- monoclinic Fe<sub>2</sub>PtPd (P2/m, No. 10), Ga-for-Fe substitution (Ga<sub>Fe</sub>) (site 1 of 3), 1 in 16: HSE12s N(E) within ~0.4 eV of E<sub>F</sub> 0.270 states/eV per atom, degree of spin polarisation around E<sub>F</sub> -33.77 %, total spin moment per cell 55.17 μ_B, maximum local spin moment 3.574 μ_B
- orthorhombic V<sub>3</sub>SiC (Pnma, No. 62): DFT-PBEsol N(E) within ~0.4 eV of E<sub>F</sub> 0.627 states/eV per atom, isotropic shear modulus μ (Hill approximation) 140.0 GPa, Young's modulus E in the Hill approximation 348.7 GPa, Poisson's ratio (Voigt–Reuss–Hill average) 0.245, isotropic aggregate V<sub>P</sub> 8.526 km/s, transverse wave speed c<sub>T</sub> in a polycrystalline solid 4.953 km/s
- trigonal HfTiN (11-20) surface (P3m1, No. 156), 9.3 Å film: DFT-r2SCAN workfunction 3.17 eV
- rhombohedral platinum diselenide (R-3m, No. 166), sheet, 3 layers: MS-PBEl VBM depth below vacuum 5.21 eV